According to r2SCAN, the (110) surface of YZr4Ru5 (P4/mmm) (6.9 Å film) has a WF of 4.2 eV.
According to r2SCAN, the (001) surface of Sc₂GaSn₃ (I4₁/amd, No. 141) (thickness t = 15.1 Å) has a WF of 4.1 eV.
At the HSE06 level, the (100) surface of LaRhGeO (P4/nmm, No. 129) (thickness t = 6.2 Å) shows a WF of 3.4 eV.
At the PBEsol level, the (100) surface of NbWMo₂ (Immm, No. 71) (thickness t = 11.1 Å) shows a WF of 4.1 eV.